Te5Se (100) (C2, #5) (slab thickness = 5.9 Å) was studied in r²SCAN+rVV10 (remark: doubtful: the cell's symmetry or starting geometry may have kept it from a lower structure), where its E_vac − E_VBM equals 5.7 eV. Al4As3P (Cm, #8) was studied in r2SCAN meta-GGA (remark: doubtful: it includes the strain energy of another functional's geometry), where its formation energy referenced to the P63mc phases of AlAs and AlP equals 5.532 meV/atom. Within DFT (PBE), WGeSi (I4mm, #107) is found to have a density of electronic states g(E) within roughly 0.4 eV on either side of the Fermi level of 0.194 states/eV per atom. Within DFT (PBE), the (110) facet of titanium platinum silicide (TiPtSi) (F-43m, #216) (slab thickness = 8.3 Å) is found to have a specific surface energy of 2.1 J m⁻². Within DFT (PBEsol), full-Heusler TiAlRu2 (110) (slab thickness = 6.4 Å) is found to have a density of electronic states g(E) within roughly 0.2 eV on either side of the Fermi level of 0.661 states/eV per atom. MoCrAl intermetallic (I4mm, #107) was studied in DFT (PBE) (remark: doubtful), where its formation energy equals -0.1 eV/atom. Within rSCAN, a platinum dopant on a nickel site (PtNi) (site 2 of 2) in cobalt nickel silicide (CoNi3Si8) (C2/m, #12) (substituted fraction x = 1/9) (remark: doubtful: it includes the strain energy of another functional's geometry) is found to have an energy of substitution of 0.1 eV. A neutral phosphorus vacancy (VP) in Ga3PAs2 (P3m1, #156) (simulation box of 24 atoms) was studied in WC, where its computed gap between the highest occupied and lowest unoccupied levels equals 0.000 eV. A two-dimensional structure of 3R-tantalum(IV) sulfide (R3m, #160) (2-layer slab) was studied in DFT (PBE), where its density of electronic states g(E) within roughly 0.2 eV on either side of the Fermi level equals 0.733 states/eV per atom. The (111) surface of Au (Fm-3m) (11.8 Å film) was studied in DFT (PBEsol), where its average distance from each atom to its closest neighbor equals 2.901 Å, its film thickness measured between the outermost atomic centers equals 9.527 Å and its shortest interatomic distance equals 2.901 Å. hexagonal diamond silicon (0001) (H-capped slab of thickness 12.7 Å) was studied in DFT (PBEsol), where its E_vac − E_VBM equals 4.4 eV. Within DFT (PBEsol), a manganese dopant on a cobalt site (MnCo) in lanthanum cobalt copper silicide (LaCoCuSi2) (I-4m2, #119) (substituted fraction x = 1/5) is found to have a density of electronic states g(E) within roughly 0.4 eV on either side of the Fermi level of 0.701 states/eV per atom, a spin polarisation in the vicinity of the Fermi level of -22.22 %, a total spin moment per cell of 6.116 μB and a maximum local spin moment of 2.998 μB. Hf2Zr2CN3 (R-3m, #166) was studied in r2SCAN meta-GGA, where its density of electronic states g(E) within roughly 0.4 eV on either side of the Fermi level equals 0.272 states/eV per atom. The (11-20) surface of hexagonal Y2O2S (P-3m1) (7.5 Å film) was studied in DFT (PBEsol), where its conduction band minimum below the vacuum level equals 2.0 eV. Within PBE+D3(BJ), Sn3S2Se4 (Cm) is found to have a volume of 25 Å3/atom. Within PET-OMat-S (machine-learned potential), the (110) surface of Cr2In (I4/mmm) (8.5 Å film) is found to have a specific surface energy of 1.3 J m⁻². A neutral Ca-on-Li antisite in LiCaN (Pnma) (24-atom cell, from the pure elements) was studied in PET-OMat-S (machine-learned potential), where its E_form equals 1.4 eV. The (10-10) surface of wurtzite GaP (P63mc) (10.1 Å film) was studied in DFT (PBE), where its conduction band minimum below the vacuum level equals 3.8 eV. Experimentally, GaP (zincblende, F-43m) has an electron affinity of 3.8 eV (298 K). Within DFT-LDA, lithium gallium sulfide (11-20) (P3m1, #156) (slab thickness = 7.6 Å) is found to have an E_vac − E_VBM of 6.1 eV. Within rev-vdW-DF2, an iodine dopant on a sulfur site (IS) in W2STe3 (P3m1, #156) (substituted fraction x = 1/4) is found to have a computed maximum bandgap in the neighbourhood of the Fermi energy of 0.451 eV and a computed gap between the highest occupied and lowest unoccupied levels of 0.000 eV. Within DFT (PBE), tetragonal strontium hafnate (100) (I4/mcm, #140) (slab thickness = 8.7 Å) (remark: doubtful) is found to have a computed bandgap of 3.6 eV. When bulk SrHfO3 (cubic perovskite, Pm-3m) is measured, the band gap is 6.1 eV. A neutral Cu-on-Ga antisite in 2H-CuGaO2 (P63/mmc) (32-atom cell) was studied in PBE0, where its computed maximum bandgap in the neighbourhood of the Fermi energy equals 1.296 eV, its computed gap between the highest occupied and lowest unoccupied levels equals 1.253 eV, its total spin moment per cell equals 2 μB and its maximum local spin moment equals 0.939 μB. Experiment gives undoped CuGaO2 (delafossite) an optical gap of 3.6 eV (direct absorption edge). Within DFT-LDA, cobalt nickel telluride (CoNiTe2) (P-3m1, #164) is found to have a density of electronic states g(E) within roughly 0.4 eV on either side of the Fermi level of 0.841 states/eV per atom. Within DFT (PBEsol), TiGe3N4O2 (P1, #1) (remark: doubtful) is found to have a me* of 3.62 m_0.